We ran r2SCAN on Y4GaSi3 [Pmm2] and found that its formation energy is -0.88 eV per atom.
We ran r²SCAN+rVV10 on BaMnSiSe4 [P21/m] and found that its formation energy is -1.16 eV per atom.
When Mg7Pd2Ag intermetallic [No. 156] is calculated with r2SCAN, the formation energy is -0.28 eV per atom.
When plutonium iron hydride (PuFeH5) [No. 71] is calculated with r2SCAN, the formation energy is -0.27 eV per atom.
We ran r2SCAN on UZrPN2 [No. 156] and found that its formation energy is -1.60 eV per atom.
When magnesium palladium antimonide (MgPd2Sb) [No. 194] is calculated with r2SCAN, the formation energy is -0.58 eV per atom.
We ran r²SCAN+U on MnO(SO4) [No. 62] and found that its formation energy is -1.50 eV per atom.
We ran r2SCAN on La3Ge5 [Cmcm] and found that its formation energy is -0.81 eV per atom.